Computed values

At the HSE06 level, a neutral silicon-on-germanium antisite (Si<sub>Ge</sub>) (site 3 of 4) in ordered Ge<sub>0.625</sub>Si<sub>0.375</sub> (Amm2) (48-atom simulation cell) shows a calculated widest gap near the Fermi level of 0.865 eV and a calculated gap between filled and empty levels of 0.865 eV. Measurements on CaO (Fm-3m) find a band gap of 6.9 eV (direct, from optical data). At the mBJ level, rock-salt CaO (Fm-3m) shows a calculated widest gap near the Fermi level of 5.276 eV and a calculated gap between filled and empty levels of 5.276 eV.